PdO2 in Pnnm was studied in DFT-r2SCAN, where its net spin moment equals 0.0 Bohr magnetons per atom.
Within r2SCAN+rVV10, LiGeBr<sub>3</sub> in P6<sub>3</sub>, No. 173 is found to have a net spin moment of 0.0 Bohr magnetons per atom.
Within r2SCAN+rVV10, LuBrO<sub>5</sub>H<sub>2</sub> in P1, No. 1 is found to have a net spin moment of 0.0 Bohr magnetons per atom.
Os<sub>3</sub>Mg<sub>2</sub>Si in P6<sub>3</sub>/mmc, No. 194 was studied in DFT-r2SCAN, where its net spin moment equals 0.0 Bohr magnetons per atom.
Within DFT-r2SCAN, NiHf<sub>6</sub>Sb<sub>2</sub> in P-62m, No. 189 is found to have a net spin moment of 0.0 Bohr magnetons per atom.
Sn<sub>3</sub>Cu<sub>2</sub>Tl<sub>2</sub>Se<sub>8</sub> in C2/m, No. 12 was studied in DFT-r2SCAN, where its net spin moment equals 0.0 Bohr magnetons per atom.
Within r2SCAN+rVV10, PdCsCl<sub>3</sub> in Ibam, No. 72 is found to have a net spin moment of 0.0 Bohr magnetons per atom.
Within r2SCAN+rVV10, BeCaC in P2<sub>1</sub>/c, No. 14 is found to have a net spin moment of 0.0 Bohr magnetons per atom.